Within TASK, interstitial H near the interface of Al2O3 on cation-terminated In0.5Ga0.5As(001) (4.4 Å into the amorphous Al2O3 from interface 1, the upper cation-terminated (001) face of In0.5Ga0.5As against Al2O3, bonded to 1 O at charge +1, bonded to 1 Al at charge -1) (remark: one site in one model; one charge is only metastable; not converged with the cell's size; its depth differs with its charge; the same calculation in HSE06 missed its lab check) is found to have an energy of the +1/0 transition level relative to the valence-band edge of In0.5Ga0.5As of 3.50 eV and an energy of the +1/-1 transition level relative to the valence-band edge of In0.5Ga0.5As of 1.30 eV.